With r2SCAN+rVV10, we obtain for the (001) face of ZrTe3 [P21/m] (terminated by 2 Te over Zr) a work function of 5.01 eV. Calculations on the (01-12) face of ZrTi3Sb4 [R3] (terminated by a half-occupied layer of Sb over Sb and TiSb) with DFT-r2SCAN yield a work function of 4.54 eV. Calculations on the (112) face of Mn2RuSn [I-4m2] (terminated by Mn2RuSn over Mn2RuSn) with DFT-r2SCAN yield a work function of 4.41 eV. With DFT-r2SCAN, we obtain for the (101) face of SrCa2Zn4 [Immm] (terminated by Sr over Ca) a work function of 2.43 eV.